O vacancy in ThZrO4 (space group C2/c) was studied in r2SCAN, against HSE06's band edges, where its acceptor level position above E<sub>v</sub> equals 5.20 eV and its distance of the deepest charge transition level from the closer band edge equals 2.29 eV.
the Co<sub>2</sub>GeAs<sub>3</sub> (100) surface (space group P2<sub>1</sub>) was studied in r2SCAN, where its WF equals 4.82 eV.
NiHg<sub>3</sub> (space group P-3m1) was studied in r2SCAN, where its density ρ equals 12.70 g cm⁻³, its decomposition energy ΔE<sub>d</sub> (compound minus competing phases) equals 127 meV/atom, its atomisation energy per atom equals 1.39 eV per atom and its electronic DOS g(E<sub>F</sub>) equals 0.37 per eV per atom.
Within r2SCAN, the (110) surface of half-Heusler HfIrAs (space group F-43m) is found to have a surface energy per unit area of 1.85 J/m2.
Within r2SCAN, Y16Sn15 (space group Pmm2) (no spin) is found to have an atomic volume of 28.2 A^3/atom.
Within r2SCAN+rVV10, NaMg<sub>4</sub>Ti (space group Pmma) is found to have a density ρ of 2.07 g cm⁻³, a decomposition energy ΔE<sub>d</sub> (compound minus competing phases) of 113 meV/atom, an atomisation energy per atom of 2.11 eV per atom and an electronic DOS g(E<sub>F</sub>) of 0.46 per eV per atom.
TeSO<sub>5</sub> (space group P-1) was studied in HSE06, where its calculated E<sub>gap</sub> equals 4.94 eV.
Within PBEsol, the Ti<sub>3</sub>Ir<sub>2</sub>AlO (110) surface (space group Fd-3m) is found to have a surface energy per unit area of 2.36 J/m2.
LiCa3CoO6 (space group R-3c) was studied in r2SCAN, where its density ρ equals 3.82 g cm⁻³ and its atomisation energy per atom equals 5.09 eV per atom.
NaHf<sub>3</sub>Zr<sub>6</sub>Al<sub>6</sub>C<sub>12</sub>Bi<sub>2</sub> (space group P-3m1) was studied in r2SCAN, where its magnetization M equals 0.00 μB per atom.
the LaReO<sub>4</sub>F<sub>2</sub> (11-2) surface (space group P2<sub>1</sub>/c) was studied in r2SCAN+rVV10, where its surface energy per unit area equals 0.53 J/m2.
Within HSE06, Pr<sub>2</sub>O<sub>2</sub>Te (space group I4/mmm) (remark: 4f levels left out) is found to have a calculated E<sub>g</sub>^dir of 2.96 eV.
Ti9Pt2C8 (space group R-3m) was studied in r2SCAN, where its calculated E<sub>gap</sub> equals 0.00 eV.
Within r2SCAN, the FeGa<sub>3</sub> (111) surface (space group P4<sub>2</sub>/mnm) (no spin) is found to have a WF of 4.32 eV.
Within r2SCAN, the (100) surface of NaGaGeO4 (space group I-4) is found to have a surface energy per unit area of 1.08 J/m2.
Ca2Y2Te5 (space group P-3m1) was studied in r2SCAN+rVV10, where its calculated E<sub>gap</sub> equals 1.42 eV.